According to r²SCAN, Be in dilute solid solution in Ti7TaN8 (Fm-3m) has a heat of solution of Be on N's site of 2.49 eV, a heat of solution of Be on N's site at saturation of 2.97 eV and a change of volume by one atom of Be on N's site of 4.9 Å³.